First-principles data

[rev-vdW-DF2] CH3CH(CH3)OH* on O-precovered Ru(0001), 9.8 O nm⁻², simulation cell of 1.02 nm² in the surface plane: nearest-neighbour O_ads–Ru_surf distance = 2.15 Å, d(C–C) in the adsorbate = 1.52 Å, C-O bond length of the adsorbed species = 1.47 Å